Simulation summary

When cubic ZrCd2 (space group Fd-3m, #227) is calculated with GGA-PBE (remark: doubtful), the density of states within about 0.4 eV of the Fermi energy is 1.052 states/eV per atom.
We ran GGA-PBE on tantalum on the niobium site in cubic NbMoCo4 (space group F-43m, #216) (1 in 4) and found that its density of states within about 0.4 eV of the Fermi energy is 1.645 states/eV per atom.